DFT results

[r2SCAN+rVV10] rhombohedral AuBi2Te (R-3m, rhombohedral): mean Bader charge (Au) = -0.73 e, mean Bader charge (Bi) = 0.59 e, mean Bader charge (Te) = -0.44 e